Calculated properties

* anatase TiO$_{2}$ co-doped with 1 La substituting for Ti and 1 interstitial Li per 16 formula units, minimum-energy configuration among those examined, no residual stress, sp. gr. P1, anatase parent-cell axes (a ≤ b), monodomain at constant strain and 0 K: LDA (remark: the same calculation in r2SCAN+rVV10 missed its lab check; the cell is polar, so this may be a frozen ferroelectric's response) average static dielectric constant 38.5, static dielectric tensor component ε$_{aa}$ 42.3, b-axis static k value 47.9, static ε$_{r}$ along c 25.3
* Cl elimination from adsorbed CoCl$_{2}$ to adsorbed CoCl on Si-terminated CoSi$_{2}$(111) already carrying 9.0 Cl/nm², 1.12 nm² surface supercell: harmonic transition-state theory on r2SCAN+rVV10//rev-vdW-DF2 (remark: the same calculation in rev-vdW-DF2 missed its lab check on clean surfaces' barriers; the surface itself rearranges; the layer rearranges into a higher form than its reference, and a lower one may exist; an adsorbed state may be short-lived; the saddle has no imaginary mode on a rigid slab; may include a further rebuilding of the surface; the saddle is mainly another motion than the bond's breaking; the reactant is unbound in this method, so this means little) log₁₀ of the forward rate constant k$_{f}$ (s⁻¹) at 200 °C 10.5, log₁₀ of the forward rate constant k$_{f}$ (s⁻¹) at 300 °C 10.9, log₁₀ of the forward rate constant k$_{f}$ (s⁻¹) at 400 °C 11.1
* pristine cobalt (0001) substrate, surface Co atom (bonded to 9 Co, and to 2 C of the adsorbate; 0.2 Å above the adsorbate-free surface's top heavy atom) beside intact adsorbed Mo(C6H6)2, at a coverage of 1.19/nm²: r2SCAN ΔSCF on r2SCAN+rVV10 geometries (remark: its lab check passed, but had no case like this; partly dissociated, with a bond stretched by over 18%; about the mean of a spin-split line) ΔE$_{B}$(Co 2p3/2) relative to the substrate line -0.11 eV, initial-state contribution to the substrate-referenced cobalt 2p3/2 binding-energy shift -0.09 eV, ΔBE_final(Co 2p3/2) vs. substrate peak -0.02 eV
* pristine (111) facet of Ag, ordered monolayer of C6H6O (R-OH → RO* + ½ H2, R = phenyl), areal density 3.47 nm⁻², 1-molecule supercell: optB88-vdW on rev-vdW-DF2 geometries (remark: not checked against measurements) energy change per molecule on reaction of the gas with the uncoated surface (negative if energy is released) -0.30 eV
* the aqueous cleavage of the Si-H bond of SiH(SiH3)2-H (a cluster model of silicon) by HF, no further explicit waters, etchant at 1 mol/L, direct path with no adduct: B3LYP-D4/C-PCM (remark: this method missed its lab check) rise in G at 25 °C evaluated between the same two points as the ωB97M-V barrier 170.0 kJ mol⁻¹
* amorphous In-Ga-Zn-O (In:Ga:Zn = 1:1:2), nearest metal to an H on metal at an O vacancy holding one H (charge -1; with two electrons trapped on metals): r2SCAN ΔSCF (remark: not checked against measurements; a learned potential made the glass; without the cell's charged background, about 0.2 eV higher per unit of positive charge; some sites may ionize in a larger cell; some sites include a lasting rearrangement of the glass; most sites are probably less stable than at charge +1) ΔE$_{B}$(Zn 2p) relative to the Zn average in the defect-free film (mean of 18 sites where the atom is Zn) 0.13 eV, Zn 2p binding energy minus its mean value in the defect-free film (minimum over 18 Zn sites) -0.50 eV, E$_{b}$(Zn 2p, highest of 18 Zn sites) − E$_{b}$(Zn 2p, defect-free film mean) 0.59 eV
* 2-atom Mn nucleus on a Ti(0001) substrate, lowest-energy flat-lying configuration: PBEsol (remark: includes a change of the slab's own moment; the program warned about an electronic state; the slab's magnetism may be an artefact; its magnetic state differs between methods) d$_{min}$(Mn-Mn) in the cluster 2.46 Å, closest contact with a surface Ti atom 2.21 Å, cluster net spin magnetic moment from Hirshfeld analysis 4.0 μB, energy to detach the cluster from the support with its shape held frozen (positive if bound) 6.56 eV
* amorphous gallium zinc oxide with an atomic Ga:Zn ratio of 1:5, Ga atom (neighbours O at 1.82, 1.83, 1.87 and 1.90 Å; nearest metal Zn at 2.83 Å; 4.61 Å from the defect) at an O vacancy holding one H (charge 0; as H on metal; the missing O was bonded to 4 Zn; nearest metals Zn at 1.9 Å, Zn at 1.9 Å, Zn at 2.2 Å, Zn at 2.7 Å and Zn at 2.9 Å): HSE06 on r2SCAN geometries (remark: not checked against measurements; a learned potential made the glass; it may ionize in a larger cell; this method's Ga and In couplings were 30 to 70% too small in two measured radicals; the isotropic part lacks core polarization; this form is never the stable one in HSE06) A$_{iso}$(⁶⁹Ga) 45.2 MHz, ⁶⁹Ga principal hyperfine coupling (smallest in magnitude) 43.8 MHz, gallium-69 principal hyperfine parameter A of intermediate magnitude 43.9 MHz, ⁶⁹Ga hyperfine principal value (largest in magnitude) 48.0 MHz